Calculated properties

When GaSr₃Sb₃ (space group P2₁/c, #14) is calculated with GGA-PBEsol, the E_form is -0.89 eV per atom.
When silver aluminium sulfide (space group R3̄m, #166) is calculated with HSE, the calculated direct band gap is 3.170 eV. Measurements on AgAlS2 (chalcopyrite, I-42d) find a band gap of 3.13 eV.
When a two-dimensional structure of ReZrS₄ (space group C2/m, #12) (N = 2 layers) is calculated with rVV10, the work function Φ is 5.87 eV.
When Ga incorporated on the Cd sublattice (GaCd) (next to 1 S, 2 Se and 1 Te) in Cd₅SSeTe₃ (space group P1, #1) (on 1 of 15 sublattice sites) is calculated with LDA (remark: doubtful: it includes the strain energy of another functional's geometry), the substitution energy is 0.82 eV.
We ran r²SCAN on NiCoLaP₂(100) surface (space group I4̄m2, #119) (3.8 Å thin film) and found that its average nearest-neighbor distance ⟨dNN⟩ is 2.251 Å, its extent of the slab's atomic coordinates along the surface normal is 4.123 Å and its minimum interatomic distance is 2.094 Å.
We ran HSE03 on a neutral vanadium monovacancy (v_V) in VHf₂N₃ (space group P3̄m1, #164) (24-atom supercell) and found that its total magnetic moment per cell is 7.057 μB and its maximum local spin moment is 2.000 μB.
We ran r2SCAN+rVV10 on Os₂RuP₁₂ (space group P1̄, #2) and found that its electron effective mass is 0.50 m_0.
We ran GGA-PBEsol on a neutral Se monovacancy (VSe) (site 3 of 6) in ZnRb₂P₂Se₆ (space group P1̄, #2) (44-atom supercell) and found that its average outward breathing displacement of the defect's nearest neighbours is 0.093 Å and its maximum displacement of a host atom from its unrelaxed position is 0.498 Å.
We ran r²SCAN on Sn₂Ag₂Au₃(110) surface (space group C2/m, #12) (7.6 Å thin film) (remark: doubtful: it includes the strain energy of another functional's geometry) and found that its surface energy is 0.51 J/m^2.
When a two-dimensional structure of TiZrHf₃Se₉Cl (long dopant–dopant distance) is calculated with PET-OMAD-S (machine-learned potential) (remark: doubtful), the energy of the pair relative to the two isolated defects is 0.168 eV.
When MoGeSi (space group P4/mmm) is calculated with PET-OMat-S (machine-learned potential) (remark: without LO-TO splitting), the highest Γ-point phonon frequency is 394 cm⁻¹.
When CdZn2S3 (space group Cmc21) is calculated with GGA-PBEsol, the mass density is 4.489 g cm⁻³, the average nearest-neighbor distance ⟨dNN⟩ is 2.355 Å, the lattice parameter a is 11.69 Å, the cell length b is 6.753 Å, the unit cell dimension c is 6.361 Å and the average distance from Cd to its 4 nearest neighbors is 2.524 Å.
We ran GGA-PBEsol on Ag substituting for Au (next to 2 Au and 10 Cu) in Au3Cu13 (space group Amm2) (1 in 6) and found that its substitution energy is 0.35 eV.
When SnMgNa₂Se₄(100) surface (space group I4̄, #82) (6.9 Å thin film) is calculated with HISS, the calculated energy band gap is 3.10 eV.
When Sc2HfNiCu2Al3 (space group Amm2) is calculated with optB86b-vdW (remark: doubtful: it includes the strain energy of another functional's geometry), the E_form is -0.53 eV per atom.
When Sb incorporated on the Ge sublattice (SbGe) (next to 3 Ge and 1 Sn) in Sn₃Ge₂ (space group Cm, #8) (on 1 of 12 sublattice sites) is calculated with MACE-MPA-0 (machine-learned potential), the substitution energy is 0.11 eV.